F on O's site in amorphous In-Zn oxide (In:Zn = 2:1), charge +1, as a fluoride ion, with F bonded to In at 2.11 Å, In at 2.13 Å / r2SCAN (remark: a learned potential made the glass) / ω_max of the defect (harmonic, host fixed): 453 cm-1 / QTAIM charge of that F atom: -0.79 e
(0001) face of wurtzite-structure ZnO after hydroxylation, carrying 5.6 OH bridges per nm², Si atom (bonded to 3 H and Si, and to O of the surface) of intact adsorbed Si2H6, coverage 0.92 per nm² / HSE06 ΔSCF on r2SCAN+rVV10 geometries (remark: not checked against measurements; the slab has an unscreened polarization field; at best metastable, as a reacted form is lower; a bond of the surface opens) / Si 2p3/2 XPS chemical shift referenced to the Si atom bonded to Si and 3 H in the free Si2H6 molecule: -2.29 eV